Calculated properties

Within r2SCAN+rVV10, Sn on Se's site in alpha-GeSe (Pnma) is found to have a shortest Sn–Ge bond length, q = 0 of 2.68 angstrom, an off-center distance of the Sn dopant, charge state 0 of 0.13 angstrom, a shortest Sn–Ge bond length, q = -1 of 2.67 angstrom, an off-center distance of the Sn dopant, charge state -1 of 0.17 angstrom, a shortest Sn–Ge bond length, q = -2 of 2.65 angstrom and an off-center distance of the Sn dopant, charge state -2 of 0.05 angstrom.